Calculated properties

DFT-PBEsol run on perovskite BaZrO3 with 1 N and 1 F both substituting for O per 8 formula units, lowest-total-energy arrangement found, relaxed lattice and positions, Pmm2, c ≥ b ≥ a in pseudocubic axes (remark: not checked against measurements; its symmetry isn't settled; includes local shifts around the defects) finished: mean polar displacement of Zr along a = 0.006 Å, mean polar displacement of Zr along b = 0.000 Å, mean polar displacement of Zr along c = 0.000 Å, ionic polarization from formal charges = 0.8 μC/cm²